compound & symmetry & system & functional & remark & result \\
\hline
ZnTe & F-43m & N on Te's site, charge -1, no free-carrier scattering, 1e20 defects/cm³ & r2SCAN + T-matrix and Boltzmann transport & this method missed its lab check on dopants that give free carriers & lattice thermal conductivity at 300 K (with only the defect's mass change) 14.8 W/(m K) \\
4H-SiC & - & Ta at the C position (Ta(C)), 4H polytype, quasi-cubic (k) C site, charge +2, 1 unpaired electron, Ta relaxed off the site, no free-carrier scattering, averaged over directions & PBEsol (partly with r2SCAN force constants) + T-matrix and Boltzmann transport & the same calculation in r2SCAN missed its lab check on dopants that give free carriers; the defect's scattering is probably a little low; leaves out scattering by the defect's spin or reorientation; rough, as it's largely extrapolated to long waves; from a small supercell, whose images affect the defect strongly & lattice thermal conductivity at 300 K (1e21 defects/cm³) 24.8 W/(m K) \\